Calculated properties

According to r2SCAN+rVV10, Mg2CdTe3 [P3m1] has a magnetic moment per atom of 0.00 μB/atom. At the r2SCAN+U+rVV10 level, Nb2 O6 V1 [No. 136] shows a magnetic moment per atom of 0.00 μB/atom. At the DFT-r2SCAN level, Ga1 Ge1 N3 Zn1 [No. 8] shows a magnetic moment per atom of 0.00 μB/atom. According to r2SCAN+U, AlCr12Rh7O48 [R3] has a magnetic moment per atom of 0.00 μB/atom. According to r2SCANh, Zn3HfTi2N6 [P31m] has a magnetic moment per atom of 0.00 μB/atom. According to DFT-r2SCAN, Au has a magnetic moment per atom of 0.00 μB/atom. At the r2SCAN+rVV10 level, In1 S3 Ta1 [No. 62] shows a magnetic moment per atom of 0.00 μB/atom. According to DFT-PBEsol, O2 Pd1 Sc1 [No. 166] has a magnetic moment per atom of 0.00 μB/atom. At the DFT-r2SCAN level, Al2Si7C7N2 [Pmn21] shows a magnetic moment per atom of 0.00 μB/atom. At the DFT-r2SCAN level, SrTaNbO4 [Pmc21] shows a magnetic moment per atom of 0.00 μB/atom. According to r2SCAN+U, perovskite LuCrO$_{3}$ has a magnetic moment per atom of 0.00 μB/atom. According to DFT-r2SCAN, Ag4AsPS6 [Cm] has a magnetic moment per atom of 0.00 μB/atom. According to DFT-r2SCAN, Cs2Rb2Ag2In5GaTe12 [C2/c] has a magnetic moment per atom of 0.00 μB/atom. At the DFT-r2SCAN level, Mg1 O2 Sr1 [No. 62] shows a magnetic moment per atom of 0.00 μB/atom. According to DFT-r2SCAN, NaBaBr3 [Pnma] has a magnetic moment per atom of 0.00 μB/atom. At the DFT-r2SCAN level, CsCdSb [P4/nmm] shows a magnetic moment per atom of 0.00 μB/atom.